Calculations on Pd5As in C2/m (r2SCAN-optimized geometry with lattice parameters a < b < c) with r2SCAN+SOC + Boltzmann transport with a constant relaxation time (remark: the same calculation in r2SCAN missed its lab check on Hall coefficients for a constant mean free path) yield an ordinary weak-field Hall coefficient at 295 K (negative if electron-like) (averaged over directions) of -0.563 ×10⁻¹⁰ m³/C.

Calculations on ScRhSi2 in Pnma (r2SCAN structure, axes b < a < c) with r2SCAN+SOC + Boltzmann transport with a constant relaxation time (remark: the same calculation in r2SCAN missed its lab check on Hall coefficients for a constant mean free path; may not be converged; so anisotropic that a polycrystal's value can lie far from the mean) yield an ordinary weak-field Hall coefficient at 295 K (negative if electron-like) (field along a) of -0.951 ×10⁻¹⁰ m³/C, an ordinary weak-field Hall coefficient at 295 K (negative if electron-like) (field along b) of -6.26 ×10⁻¹⁰ m³/C, an ordinary weak-field Hall coefficient at 295 K (negative if electron-like) (field along c) of 14.9 ×10⁻¹⁰ m³/C and an ordinary weak-field Hall coefficient at 295 K (negative if electron-like) (averaged over directions) of 2.58 ×10⁻¹⁰ m³/C.

Calculations on D022 NbNi3 (r2SCAN-relaxed structure) with LAK + Boltzmann transport with a constant mean free path (remark: the same calculation in r2SCAN missed its lab check) yield an ordinary weak-field Hall coefficient at 295 K (negative if electron-like) (field along a) of 1.15 ×10⁻¹⁰ m³/C, an ordinary weak-field Hall coefficient at 295 K (negative if electron-like) (field along c) of 0.610 ×10⁻¹⁰ m³/C and an ordinary weak-field Hall coefficient at 295 K (negative if electron-like) (averaged over directions) of 0.968 ×10⁻¹⁰ m³/C.

Calculations on YPt2Si2 in I4/mmm (r2SCAN-relaxed structure) with r2SCAN+SOC + Boltzmann transport with a constant relaxation time (remark: the same calculation in r2SCAN missed its lab check on Hall coefficients for a constant mean free path) yield an ordinary weak-field Hall coefficient at 295 K (negative if electron-like) (field along a) of 2.07 ×10⁻¹⁰ m³/C, an ordinary weak-field Hall coefficient at 295 K (negative if electron-like) (field along c) of -1.10 ×10⁻¹⁰ m³/C and an ordinary weak-field Hall coefficient at 295 K (negative if electron-like) (averaged over directions) of 1.01 ×10⁻¹⁰ m³/C.

With LAK + Boltzmann transport with a constant mean free path, we obtain for LiRuGa2 in Fm-3m (r2SCAN-relaxed structure) (remark: the same calculation in r2SCAN missed its lab check; the mean Hall coefficient's sign depends on the scattering that is assumed) an ordinary weak-field Hall coefficient at 295 K (negative if electron-like) of -0.441 ×10⁻¹⁰ m³/C.

Calculations on ReCoB in Pnma (r²SCAN geometry, b < a < c setting) with r2SCAN+SOC + Boltzmann transport with a constant relaxation time (remark: the same calculation in r2SCAN missed its lab check on Hall coefficients for a constant mean free path; a component's sign depends on the scattering that is assumed; so anisotropic that a polycrystal's value can lie far from the mean) yield an ordinary weak-field Hall coefficient at 295 K (negative if electron-like) (field along a) of 0.194 ×10⁻¹⁰ m³/C, an ordinary weak-field Hall coefficient at 295 K (negative if electron-like) (field along b) of -4.77 ×10⁻¹⁰ m³/C, an ordinary weak-field Hall coefficient at 295 K (negative if electron-like) (field along c) of 2.61 ×10⁻¹⁰ m³/C and an ordinary weak-field Hall coefficient at 295 K (negative if electron-like) (averaged over directions) of -0.655 ×10⁻¹⁰ m³/C.

With r2SCAN + Boltzmann transport with a constant mean free path, we obtain for Zr5CuBi3 in P6_3/mcm (r2SCAN-relaxed structure) (remark: this method missed its lab check; the bands' parts of the mean Hall coefficient nearly cancel, so unequal scattering could change even its sign; so anisotropic that a polycrystal's value can lie far from the mean) an ordinary weak-field Hall coefficient at 295 K (negative if electron-like) (field along a) of 3.52 ×10⁻¹⁰ m³/C, an ordinary weak-field Hall coefficient at 295 K (negative if electron-like) (field along c) of -10.3 ×10⁻¹⁰ m³/C and an ordinary weak-field Hall coefficient at 295 K (negative if electron-like) (averaged over directions) of -1.09 ×10⁻¹⁰ m³/C.

Calculations on IrPdB in Fdd2 (r2SCAN-relaxed structure, c < a < b) with LAK + Boltzmann transport with a constant relaxation time (remark: the same calculation in r2SCAN missed its lab check on Hall coefficients for a constant mean free path) yield an ordinary weak-field Hall coefficient at 295 K (negative if electron-like) (field along a) of -3.99 ×10⁻¹⁰ m³/C, an ordinary weak-field Hall coefficient at 295 K (negative if electron-like) (field along b) of -0.623 ×10⁻¹⁰ m³/C, an ordinary weak-field Hall coefficient at 295 K (negative if electron-like) (field along c) of 2.49 ×10⁻¹⁰ m³/C and an ordinary weak-field Hall coefficient at 295 K (negative if electron-like) (averaged over directions) of -0.709 ×10⁻¹⁰ m³/C.

Calculations on Pt3Tl2 in P6_3/mmc (r2SCAN-relaxed structure) with r2SCAN+SOC + Boltzmann transport with a constant mean free path (remark: the same calculation in r2SCAN missed its lab check; the mean Hall coefficient's sign depends on the scattering that is assumed) yield an ordinary weak-field Hall coefficient at 295 K (negative if electron-like) (field along a) of -28.7 ×10⁻¹⁰ m³/C, an ordinary weak-field Hall coefficient at 295 K (negative if electron-like) (field along c) of 34.3 ×10⁻¹⁰ m³/C and an ordinary weak-field Hall coefficient at 295 K (negative if electron-like) (averaged over directions) of -7.72 ×10⁻¹⁰ m³/C.

With PBEsol + Boltzmann transport with a constant mean free path, we obtain for YB2C2 in P4/mbm (r2SCAN-relaxed structure) (remark: the same calculation in r2SCAN missed its lab check) an ordinary weak-field Hall coefficient at 295 K (negative if electron-like) (field along a) of -3.08 ×10⁻¹⁰ m³/C, an ordinary weak-field Hall coefficient at 295 K (negative if electron-like) (field along c) of -1.70 ×10⁻¹⁰ m³/C and an ordinary weak-field Hall coefficient at 295 K (negative if electron-like) (averaged over directions) of -2.62 ×10⁻¹⁰ m³/C.